| compound | space group | case | method | remark | result |
|---|---|---|---|---|---|
| Zn2Ca2Sr | C2/m | lanthanum on the strontium site (La_Sr), site fraction 1/5 | vdW-DF2 | - | density of states within about 0.4 eV of the Fermi level 0.908 states/eV per atom |
| Cu2Au3Ge | P4/mmm | - | PBEsol | - | density of states within about 0.4 eV of the Fermi level 0.326 states/eV per atom |
| Al2Ga3PSb4 (11-20) surface | R3m | thickness t = 6.4 Å | HISS+SOC | doubtful: this k-mesh is coarse for a metal | electron affinity 4.68 eV |
| In6Ga2PtO8 | Fm-3m | Cd substituting for In, 1 in 12 | PBEsol | doubtful | net spin moment of the cell 0.333 μB; largest spin moment on one atom 0.018 μB |